The etch step *ZnF2 + HF(g) → *ZnF2-F + H (on 1 O), where F is shared with Zn and Zn (HF splitting its H-F bond) on fluorinated wurtzite ZnO(0001), with 5.6 bridging F per nm² (1.08 nm² cell) was studied in r2SCAN+rVV10 (remark: the polar slab has an unscreened field), where its newly formed Zn–F bond distance in the product state equals 2.03 Å.